First-principles data

DFT-r2SCAN predicts that an O atom (bonded to 3 Zn; to 4 Zn without the defect; 1.66 Å from the defect) at interstitial H (charge +1; as a hydroxyl; nearest metals Zn at 2.3 Å, Zn at 2.5 Å, In at 2.6 Å, In at 2.9 Å and Zn at 2.9 Å) in amorphous InZnO_x (In/Zn = 1/3) (remark: such values missed their lab check; a learned potential made the glass; includes a lasting rearrangement of the glass) has a ¹⁷O quadrupolar coupling constant C_Q of 3.72 MHz and an asymmetry parameter of the nuclear quadrupole interaction of 0.09. HSE06 on r2SCAN geometries predicts that an O atom (of a hydroxyl; neighbours Ga at 1.95 Å (which has 4 O), Zn at 2.23 Å (5 O), In at 2.42 Å (5 O); H at 0.984 Å; 0.98 Å from the defect) at an O vacancy holding two H (charge +2; as one H on metal and a hydroxyl; the missing O was bonded to 1 In, 1 Ga and 1 Zn; nearest metals Ga at 2.0 Å, In at 2.2 Å, Zn at 2.2 Å, Ga at 3.2 Å and Ga at 3.8 Å) in amorphous oxide with a metal composition of In:Ga:Zn = 1:4:1 (remark: such values missed their lab check; a learned potential made the glass) has a ¹⁷O quadrupolar coupling constant C_Q of -4.91 MHz and an asymmetry parameter of the nuclear quadrupole interaction of 0.79. DFT-r2SCAN predicts that an O atom (bonded to 2 Ga and 1 Zn; 3.81 Å from the defect) (the lower in coupling of 2 such) at an O vacancy with one H 3.8 Å away (charge -1; as H on metal; the missing O was bonded to 3 Ga; the metals nearest to the vacant site are Ga at 1.4 Å, In at 2.1 Å, Zn at 2.4 Å, Ga at 3.3 Å and Ga at 3.4 Å) in amorphous oxide with a metal composition of In:Ga:Zn = 1:3:2 (remark: such values missed their lab check; a learned potential made the glass; metals trap two of the electrons, and in HSE06 such forms are almost never as stable as charge +1) has a ¹⁷O quadrupolar coupling constant C_Q of -6.20 MHz and an asymmetry parameter of the nuclear quadrupole interaction of 0.69. HSE06 on r2SCAN geometries gives an O atom (bonded to 4 Zn; 2.71 Å from the defect) at interstitial H (charge -1; as H on metal; nearest metals Zn at 1.6 Å, Zn at 1.7 Å, Zn at 2.3 Å, Zn at 2.5 Å and Ga at 2.9 Å) in amorphous GaZnO_x (Ga/Zn = 1/2) (remark: such values missed their lab check; a learned potential made the glass; usually not the lowest form at this charge) a ¹⁷O quadrupolar coupling constant C_Q of -2.73 MHz. DFT-r2SCAN gives an O atom (neighbours Ga at 1.82 Å (which has 5 O), Ga at 1.82 Å (4 O), Zn at 1.98 Å (4 O); 2.67 Å from the defect) at interstitial H (charge -1; as H on metal; nearest metals Ga at 1.5 Å, Zn at 2.4 Å, Ga at 2.5 Å, Ga at 2.9 Å and Ga at 3.3 Å) in amorphous Ga-Zn oxide (Ga:Zn = 2:1) (remark: such values missed their lab check; a learned potential made the glass; usually not the lowest form at this charge) a ¹⁷O quadrupolar coupling constant C_Q of 5.35 MHz and an asymmetry parameter of the nuclear quadrupole interaction of 0.85. r2SCAN with semicore states predicts that an O atom (bonded to 1 In and 2 Ga at 1.87 to 2.05 Å) in amorphous InGaO_x (In/Ga = 1/2) (quenched structure 5, no defects) (remark: such values missed their lab check; a learned potential made the glass) has a ¹⁷O quadrupolar coupling constant C_Q of 4.04 MHz. DFT-r2SCAN predicts that an O atom (bonded to 3 Ga; 2.90 Å from the defect) at an O vacancy (charge 0; the missing O was bonded to 4 Ga; nearest metals Ga at 1.9 Å, Ga at 1.9 Å, Ga at 2.4 Å, Ga at 2.8 Å and Ga at 3.1 Å) in amorphous InGaO_x (In/Ga = 1/5) (remark: such values missed their lab check; a learned potential made the glass; includes a lasting rearrangement of the glass) has a ¹⁷O quadrupolar coupling constant C_Q of 6.70 MHz and an asymmetry parameter of the nuclear quadrupole interaction of 0.28. DFT-r2SCAN gives an O atom (bonded to 3 Ga and 1 Zn; 2.87 Å from the defect) at an O vacancy (charge 0; the missing O was bonded to 1 Ga and 2 Zn; nearest metals Ga at 1.5 Å, Zn at 1.6 Å, Zn at 1.7 Å, Zn at 3.5 Å and Zn at 3.6 Å) in amorphous GaZnO_x (Ga/Zn = 1/1) (remark: such values missed their lab check; a learned potential made the glass) a ¹⁷O quadrupolar coupling constant C_Q of -3.82 MHz and an asymmetry parameter of the nuclear quadrupole interaction of 0.38. r2SCAN with semicore states gives an O atom (bonded to 3 In and 1 Ga at 1.86 to 2.35 Å) in amorphous oxide with a metal composition of In:Ga:Zn = 2:1:2 (quenched structure 5, no defects) (remark: such values missed their lab check; a learned potential made the glass; the sign means little, as η is near 1) a ¹⁷O quadrupolar coupling constant C_Q of -2.19 MHz. LAK on r2SCAN geometries gives an O atom (bonded to 2 In and 1 Ga; 2.50 Å from the defect) at interstitial H (charge -1; as H on metal; nearest metals In at 1.8 Å, In at 2.3 Å, Ga at 2.4 Å, Ga at 2.6 Å and Ga at 2.9 Å) in amorphous In-Ga oxide (In:Ga = 3:1) (remark: such values missed their lab check; a learned potential made the glass; it may ionize in a larger cell; usually not the lowest form at this charge) a ¹⁷O quadrupolar coupling constant C_Q of 3.99 MHz. LAK on r2SCAN geometries gives an O atom (bonded to 2 In and 1 Ga at 1.85 to 2.11 Å) in amorphous In-Ga-Zn oxide (In:Ga:Zn = 1:2:1) (defect-free, quenched sample 6) (remark: such values missed their lab check; a learned potential made the glass) a ¹⁷O quadrupolar coupling constant C_Q of 3.50 MHz. r2SCAN with semicore states predicts that an O atom (bonded to 2 Ga at 1.83 to 1.89 Å) in amorphous oxide with a metal composition of In:Ga:Zn = 2:3:1 (quenched structure 7, no defects) (remark: such values missed their lab check; a learned potential made the glass) has a ¹⁷O quadrupolar coupling constant C_Q of -4.62 MHz. LAK on r2SCAN geometries gives an O atom (bonded to 4 In; 2.93 Å from the defect) at an O vacancy (charge +2; the missing O was bonded to 2 In and 1 Ga; nearest metals Ga at 2.0 Å, In at 2.2 Å, In at 2.6 Å, In at 3.0 Å and Ga at 3.4 Å) in amorphous InGaO_x (In/Ga = 2/1) (remark: such values missed their lab check; a learned potential made the glass; the sign means little, as η is near 1) a ¹⁷O quadrupolar coupling constant C_Q of -2.20 MHz. DFT-r2SCAN predicts that an O atom (bonded to 4 In; 2.77 Å from the defect) at an O vacancy holding one H (charge -1; as H on metal; the missing O was bonded to 2 In and 1 Ga; nearest metals In at 1.6 Å, In at 2.1 Å, Ga at 2.4 Å, Zn at 3.6 Å and In at 3.9 Å) in amorphous oxide with a metal composition of In:Ga:Zn = 10:1:1 (remark: such values missed their lab check; a learned potential made the glass; it may ionize in a larger cell; metals trap two of the electrons, and in HSE06 such forms are almost never as stable as charge +1) has a ¹⁷O quadrupolar coupling constant C_Q of -2.48 MHz and an asymmetry parameter of the nuclear quadrupole interaction of 0.34. HSE06 on r2SCAN geometries predicts that an O atom (bonded to 3 Ga; 2.86 Å from the defect) at an O vacancy holding one H (charge +1; as H on metal; the missing O was bonded to 3 Ga; nearest metals Ga at 1.6 Å, Ga at 2.8 Å, Ga at 3.0 Å, Ga at 3.1 Å and Ga at 3.3 Å) in amorphous Ga2O3 (remark: such values missed their lab check; a learned potential made the glass) has a ¹⁷O quadrupolar coupling constant C_Q of 4.86 MHz. LAK on r2SCAN geometries gives an O atom (bonded to 2 In, 1 Ga and 1 Zn; 2.94 Å from the defect) at an O vacancy holding two H (charge 0; as two H on metals; the missing O was bonded to 1 In, 1 Ga and 2 Zn; nearest metals In at 2.1 Å, Zn at 2.1 Å, Zn at 2.1 Å, Ga at 2.5 Å and Zn at 3.4 Å) in amorphous In-Ga-Zn oxide (In:Ga:Zn = 1:1:2) (remark: such values missed their lab check; a learned potential made the glass) a ¹⁷O quadrupolar coupling constant C_Q of 3.47 MHz.